Computed values

HSE06 predicts that O interstitial near SiO₂ on polar-face 4H-SiC (2.2 Å into the 4H-SiC from interface 2, the C face, (000-1), of 4H-SiC against SiO2, bonded to 3 Si at charge +2, bonded to 1 C + 2 Si at charge -2) (remark: one site in one model; the defect moves or rebonds away from this site; its depth differs with its charge) has a net magnetic moment (spin only) in charge state +2 of 0.00 μB, a d(O–Si), shortest bond of the O atom, q = +2 of 1.743 Å and a q_IAO(O), charge state +2 of -0.79 e. r²SCAN molecular dynamics gives the antimony recoil atom in GaSb (gallium(III) antimonide) [#216] (bonded to 4 Ga, 144-atom cell at 0 K, kicked about 3° off [-1-1-1], 3° from pointing at a bonded neighbour, on a line that passes 0.1 Å from the Ga atom 2.6 Å ahead) (remark: not checked against measurements; from the kinematics of one head-on collision with a free atom) a minimum incident H ion energy to transfer the threshold displacement energy (any surviving defect) of 243 eV, a minimum incident He ion energy to transfer the threshold displacement energy (any surviving defect) of 64.3 eV, a minimum incident B ion energy to transfer the threshold displacement energy (any surviving defect) of 26.5 eV, a minimum incident F ion energy to transfer the threshold displacement energy (any surviving defect) of 17.0 eV, a minimum incident Ar ion energy to transfer the threshold displacement energy (any surviving defect) of 10.7 eV and a minimum incident As ion energy to transfer the threshold displacement energy (any surviving defect) of 8.41 eV. harmonic transition-state theory on optB88-vdW//rev-vdW-DF2 predicts that the reaction Ru(cyclo[C(CHCH3)CHCHCHCH])(dmpd)* → Ru(dmpd)* + cyclo[C(CHCH3)CHCHCHCH]* on Ru(0001) (dmpd: 2,4-dimethylpentadienyl) (remark: the same calculation in rev-vdW-DF2 missed its lab check on barriers) has a common logarithm of the rate constant of the back reaction in s⁻¹ per site, at 300 °C and unit coverages of 3.9. r2SCAN gives O on C's site next to Sc on Si's site in 4H-SiC [P63mc] (4H polytype, charge -1, on the C site with 4 Si at 1.88 to 1.90 Å and the Si site with 4 C at 1.88 to 1.89 Å) an avg. Bader charge (2 Si sites, 2.2 Å from defect center) of 2.84 e, a QTAIM charge of a single C atom 2.5 Å away from the defect centre of -2.64 e, a QTAIM charge of a single Si atom 2.5 Å away from the defect centre of 1.66 e, an avg. Bader charge (2 C sites, 2.9 Å from defect center) of -2.63 e, an avg. Bader charge (2 C sites, 3.0 Å from defect center) of -2.75 e and a QTAIM charge of a single C atom 3.4 Å away from the defect centre of -2.77 e.